r²SCAN run on InGaZnO4 (amorphous, quench rate = 3 K/ps), O atom (bonded to 1 In, 1 Ga and 2 Zn at 1.88 to 2.23 Å), defect-free, quenched sample 1 (remark: such values missed their lab check; a learned potential made the glass) finished: C_Q(¹⁷O) = -2.29 MHz, asymmetry parameter of the nuclear quadrupole interaction = 0.40